{"compound": "AgYMgTe₃", "space_group": "R3m, rhombohedral", "method": "r²SCAN", "ΔEf [eV/atom]": -1.1}